{"formula": "amorphous SiO2 with 4.1 OH per nm²", "case": "C atom (in a molecule with no bond to the surface; bonded to 3 H and C; one of 4 alike) of intact adsorbed SiH3(NiPr2), coverage 0.69 per nm²", "xc": "HSE06 ΔSCF on r2SCAN+rVV10 geometries", "remark": "its lab check passed, but had no case like this; one small patch, and a learned potential made the glass; the surface is metastable, as it has a lower form; at best metastable, as a reacted form is lower", "C 1s binding energy (referenced to the vacuum level of the adsorbate-free surface, calibrated to one measured line) [eV]": 290.41}
{"formula": "gaseous tetraethoxohafnium (Hf(OEt)4)", "case": "C atom (bonded to 2 H, O and C; one of 4 alike), isolated molecule", "xc": "r2SCAN ΔSCF on r2SCAN+rVV10 geometries", "remark": "its lab check passed, but lacked some of these elements", "C 1s core-electron binding energy (CEBE) relative to vacuum after calibration to a single measured line [eV]": 291.82, "C 1s chemical shift referenced to the carbon atom bonded to 4 H in the free CH4 molecule [eV]": 0.97, "initial-state component of the C 1s binding energy shift with respect to C coordinated by 4 H atoms in gaseous CH4 [eV]": 1.74, "electronic relaxation part of the carbon 1s XPS shift, referenced to C attached to 4 H in CH4 vapour [eV]": -0.77}
{"formula": "bare (110)-oriented molybdenum surface", "case": "C atom (bonded to 2 O and C, and to Mo of the surface) of intact adsorbed CF3COOH, coverage = 0.89/nm2", "xc": "PBEsol ΔSCF on r2SCAN+rVV10 geometries", "remark": "its lab check passed, but had no case like this", "carbon 1s electron binding energy below the Fermi level after calibration against a single experimental peak [eV]": 286.75}
{"formula": "monoclinic HfO2(-111) hydroxylated to 2.3 bridged and 2.3 terminal OH groups/nm²", "case": "C atom (bonded to 3 H and N; one of 6 alike) of intact adsorbed ZrCp(NMe2)3, coverage = 0.76/nm2", "xc": "HSE06 ΔSCF on r2SCAN+rVV10 geometries", "remark": "its lab check passed, but had no case like this", "C 1s binding energy (referenced to the vacuum level of the adsorbate-free surface, calibrated to one measured line) [eV]": 290.89}